First-principles data

AlB4NP4 [R3m] (at 10 GPa) was studied in HISS, where its density of states within about 0.2 eV of the Fermi level equals 0.115 states/eV per atom.
MnFe3Co3Pt [No. 99] ((001) biaxial strain, ε = -1%) was studied in DFT-LDA (remark: not the ground state; doubtful), where its density of states within about 0.2 eV of the Fermi level equals 1.162 states/eV per atom, its spin polarisation near the Fermi level equals 23.19 %, its largest spin moment on one atom equals 2.297 μB, its magnetocrystalline anisotropy (positive for an easy axis) equals 0.283 meV/atom, its magnetocrystalline anisotropy per volume (positive for an easy axis) equals 4.319 MJ/m³ and its orbital moment of the most magnetic element equals 0.084 μB.
CoTe [No. 87] was studied in vdW-DF3-opt2, where its density of states within about 0.2 eV of the Fermi level equals 0.817 states/eV per atom.
Fe3CoNi2 [No. 12] was studied in rVV10, where its density of states within about 0.2 eV of the Fermi level equals 1.088 states/eV per atom, its spin polarisation near the Fermi level equals -12.65 % and its largest spin moment on one atom equals 2.443 μB.
Fe2CoGe [No. 216] ((110) biaxial strain, ε = -2%) was studied in r²SCAN+SOC, where its density of states within about 0.2 eV of the Fermi level equals 0.556 states/eV per atom, its largest spin moment on one atom equals 2.770 μB and its largest orbital moment on one atom, in size equals 0.037 μB.
Within DFT-LDA, PdHgIn4 [No. 123] is found to have a density of states within about 0.2 eV of the Fermi level of 0.340 states/eV per atom, a shear modulus (Hill average) of 21.19 GPa, a Young's modulus (Hill average) of 57.84 GPa, an elastic constant C11 of 102.8 GPa, an elastic constant C12 of 58.89 GPa and an elastic constant C13 of 58.49 GPa.
TiCo3Al5 [No. 44] was studied in DFT (r2SCAN), where its density of states within about 0.2 eV of the Fermi level equals 0.529 states/eV per atom.
BaCuSn2 [No. 63] was studied in hybrid DFT (HSE06), where its density of states within about 0.2 eV of the Fermi level equals 0.373 states/eV per atom.